Holes in dysprosium oxyfluoride (DyOF) (space group R-3m, no. 166) was studied in HSE06, where its S (300 K, doping 1e+18 cm⁻³) equals 718 uV/K, its S (300 K, doping 1e+19 cm⁻³) equals 520 uV/K, its S (300 K, doping 1e+20 cm⁻³) equals 321 uV/K and its S (300 K, doping 1e+21 cm⁻³) equals 127 uV/K. Within r²SCAN + SOC, holes in Ca2ZnSb2 (space group Cmc21) (remark: The undoped crystal's own electrons and holes change the coefficient by 10 μV/K or more up to 10¹⁸ per cm³ at 600 K and up to 10¹⁹ at 900 K, and the second set's often at heavier doping and lower temperature too. Those values, of which some even have their sign reversed, hang on the gap, and on giving electrons and holes the same relaxation time. r2SCAN usually makes a gap too narrow. HSE06 gives these bands a gap of 0.49 eV) is found to have a S (300 K, doping 1e+18 cm⁻³) of 344 uV/K, a S (300 K, doping 1e+19 cm⁻³) of 171 uV/K and a S (300 K, doping 1e+20 cm⁻³) of 69 uV/K. Within HSE06 + SOC, negative charge carriers (e⁻) in Ag2CdSe2SnTe2 (space group Fmm2, no. 42) is found to have a S (300 K, doping 1e+18 cm⁻³) of -172 uV/K, a S (300 K, doping 1e+19 cm⁻³) of -61 uV/K and a S (300 K, doping 1e+20 cm⁻³) of -39 uV/K. Holes in MgSe8Zn7 (space group F-43m, no. 216) was studied in HSE06 + SOC, where its S (300 K, doping 1e+18 cm⁻³) equals 507 uV/K, its S (300 K, doping 1e+19 cm⁻³) equals 311 uV/K, its S (300 K, doping 1e+20 cm⁻³) equals 136 uV/K and its S (300 K, doping 1e+21 cm⁻³) equals 47 uV/K.